Simulation summary

| Formula | Space group | Method | Remark | Mixing enthalpy with respect to Cmcm CsNpCuS3 and Cmcm RbNpCuS3 [meV atom⁻¹] |
|---|---|---|---|---|
| CsRbNp2Cu2S6 | Amm2 | DFT (LDA) | doubtful: it includes the strain energy of another functional's geometry | 2.558 |